## F₃HO₃Si₂ [P3]
DFT (r2SCAN) results
volume per atom: 11.6 Å³ per atom

## Ba₅NiO₂ [I4/mmm]
DFT (r2SCAN) results
remark: the magnetic order is undecided
largest site-resolved magnetic moment: 0.18 Bohr magnetons
saturation magnetic polarisation Js: 0.02 T
magnitude of the spin polarisation of the Fermi-level density of states: 3 %

## Fe₂O₇Si₂ [C2/m]
r2SCAN+U results
shear modulus: 76 GPa
E-modulus: 201 GPa

## WBO4 [Amm2]
r2SCAN+U results
computed Eg^dir: 2.15 eV